Computed values

* niobium digermanide(11-21) surface (No. 180): r²SCAN surface energy 1.49 J/m²